DFT results

Nb4NiPt [P2/m] by RPA@r2SCAN -> Nb₂Pt–Nb₂Ni mixing energy (Fmmm endmembers as reference) -15.25 meV per atom